Calculated properties

Task: estimate the ωB97X-V result for the WHF$_5$ + BH$_3$ → WH$_2$F$_4$ + BH$_2$F TS (ligand exchange, gas phase) (step 2 of the 2-step singlet mechanism).
Answer: absolute frequency of the imaginary mode 150 cm-1 and sum of Hirshfeld atomic charges Σq over the fragment from reactant 1 -0.03 e

Task: estimate the HSE06 ΔSCF on r2SCAN+rVV10 geometries result for a Mo atom (bonded to 6 F, and to N of the surface) of intact adsorbed MoF6 on clean (10-10) surface of GaN (adsorbed at a surface density of 1.01 × 10¹⁴ per cm²) (remark: its lab check passed, but had no case like this; its calibration, in a metal, may not carry over; less sure, as electrons probably drifted into a level that the hole pulls down; functionals disagree widely; less sure for a transition metal in a compound).
Answer: Mo 3d5/2 binding energy (referenced to the vacuum level of the adsorbate-free surface, calibrated to one measured line) 239.00 eV